Task: estimate the LDA on r2SCAN+rVV10 geometries result for an unsupported (001) nanosheet comprising 6 cationic layers of m-Hf$_{0.5}$Zr$_{0.5}$O$_2$ (P21/c) (Hf and Zr in alternate planes, 2×1 cell, bare, doped with 1 Ce for Hf per 53 Å² cell, dopants in the outermost cation layer at the face with the lower vacuum level before doping) (remark: not checked against measurements).
Answer: solution energy (taking up fluorite CeO2 and giving off monoclinic HfO2) -0.348 eV per Ce and change on doping in the vacuum-level step (face with the higher vacuum level before doping minus face with the lower vacuum level before doping) 0.60 eV